{"compound": "initially bare TiN(111), ending in Ti, after replacing 3.2 N per nm² by 3 Cl each", "system": "0.93 nm² cell", "method": "rev-vdW-DF2//r²SCAN+rVV10", "remark": "its electronic state is in doubt; r2SCAN+rVV10's magnetism here may be an artefact", "work function [eV]": 4.30, "change in work function from the unmodified surface [eV]": -0.40}
{"compound": "Mo(110) surface carrying 1.2 adsorbed chlorine atoms per nm², with no termination before adsorption", "system": "0.84 nm² surface cell", "method": "rev-vdW-DF2//r²SCAN+rVV10", "remark": "r2SCAN+rVV10 missed its lab check on level shifts", "work function [eV]": 4.73, "change in work function from the unmodified surface [eV]": -0.05}